DFT results

At the r2SCAN+rVV10 level, Zn2Ag2Ba3Sb4 [P-3m1] shows a magnetic moment of 0.0 μB per atom. At the r2SCAN+rVV10 level, Ba2GeSe4 [P2_1/m] shows a bulk modulus of 31 GPa. At the r²SCAN level, Ba6V2W2O17 [R3m] shows a volume of 15 Å³ per atom. According to r²SCAN, Mg2AsN3 [Cc] has a magnetic moment of 0.0 μB per atom. According to r2SCAN+U, V2MgF6 [P-31m] has a density of 3.84 g/cm³. According to r²SCAN, Ra2PbWO6 [C2/m] has a volume of 17 Å³ per atom. At the PBEsol+DMFT at 600 K with a fixed double counting, paramagnetic level, Ni4HfP2 [P4_2/mnm] shows a paramagnet's gap by DMFT of 0.0 eV, a mass enhancement by DMFT of 1.3, an electronic heat capacity coefficient γ by DMFT, per formula unit of 18.2 mJ/(mol K²), a largest instantaneous local moment along one axis by DMFT of 0.99 μB and a paramagnet's largest lasting local moment along one axis by DMFT of 0.1 μB. According to r2SCAN+rVV10, aluminium niobate [Cmcm] has a magnetic moment of 0.0 μB per atom.